DFT results

Within r2SCAN, a neutral Co-on-La antisite defect (Co<sub>La</sub>) in LaCoNi (space group P-6m2) (24 atoms per supercell) is found to have a N(E) within ~0.4 eV of E<sub>F</sub> of 0.901 states/eV per atom, a spin polarisation near the Fermi level of -44.57 %, a cell spin magnetic moment of 14.94 μB and a highest spin moment of any atom of 2.061 μB.
The (110) surface of HfZr<sub>2</sub>CN<sub>2</sub> (space group I4/mmm) (film thickness 6.9 Å) was studied in r²SCAN+D3(BJ), where its work function Φ equals 2.48 eV.
The (001) surface of TlFeBr<sub>3</sub> (space group Pnma) (film thickness 7.5 Å) was studied in LDA, where its net magnetic moment μ equals 0.80 μB/atom.
Nb<sub>4</sub>Ir<sub>5</sub>Zn (space group P4/mmm) was studied in r2SCAN, where its volume per atom equals 15.4 Å3/atom.
Within MACE-MPA-0 (machine-learned potential), Ti substituting for Nb (next to 2 As and 4 P) in TaNbAsP (space group P1) (1 in 12) is found to have a ΔE<sub>sub</sub> of -0.37 eV.
MnFe<sub>2</sub>Ni (space group P4mm) was studied in HISS, where its N(E) within ~0.2 eV of E<sub>F</sub> equals 0.338 states/eV per atom, its spin polarisation near the Fermi level equals -47.66 % and its highest spin moment of any atom equals 3.675 μB.
Within LMBJ, Ba<sub>2</sub>NiPtO<sub>6</sub> (space group P3m1) (remark: doubtful) is found to have a m<sub>h</sub>* (harmonic average over directions) of 2.703 m0.
Within r²SCAN+rVV10, PbCdSn<sub>2</sub>Se<sub>4</sub> (space group Pm) is found to have a theoretical gap between the highest occupied and lowest unoccupied levels of 0.000 eV.
Within PBEsol, Pd<sub>5</sub>Al<sub>6</sub> (space group C2/m) (remark: doubtful: it relaxed to a cell whose proportions differ from the given one's by over 8%) is found to have a bulk modulus K of 151 GPa.
Within PET-MAD-S 1.6 (machine-learned potential), Pb<sub>4</sub>Cd<sub>3</sub>S<sub>5</sub>Te<sub>2</sub> (space group Cm) is found to have a bulk modulus K of 42 GPa.
Ir<sub>4</sub>Rh<sub>5</sub> (space group I4/mmm) was studied in HSE06, where its N(E) within ~0.2 eV of E<sub>F</sub> equals 0.790 states/eV per atom.
Within HSE06, a neutral Sb vacancy in YPb2SbO6 (space group C2/m) (40-atom cell) is found to have a theoretical largest gap near E<sub>F</sub> of 1.529 eV and a theoretical gap between the highest occupied and lowest unoccupied levels of 0.000 eV.
Within HSE06, the (11-20) surface of AlB<sub>3</sub>P<sub>2</sub>As<sub>2</sub> (space group P3m1) (film thickness 5.1 Å) (remark: doubtful: it includes the strain energy of another functional's geometry) is found to have a specific surface energy of 0.86 J/m^2.
Sc<sub>7</sub>Sn<sub>2</sub>Te<sub>2</sub> (space group Imm2) was studied in r2SCAN, where its N(E) within ~0.4 eV of E<sub>F</sub> equals 0.988 states/eV per atom.
A neutral O monovacancy (V<sub>O</sub>) in Ti<sub>6</sub>Sn<sub>2</sub>O (space group Fm-3m) (vs. pure elements, 36 atoms/cell) was studied in r2SCAN, where its formation energy equals 5.12 eV.
Within HSE06, the (001) surface of IrAg<sub>2</sub>Zn<sub>8</sub> (space group Immm) (film thickness 11.3 Å) (remark: doubtful) is found to have a N(E) within ~0.2 eV of E<sub>F</sub> of 0.273 states/eV per atom.